{"compound": "orthorhombic Fe4Co6MnPdNi4", "space_group": "Fmmm, #69", "method": "PBEsol", "average distance from Pd to its 12 nearest neighbors [Å]": 2.540}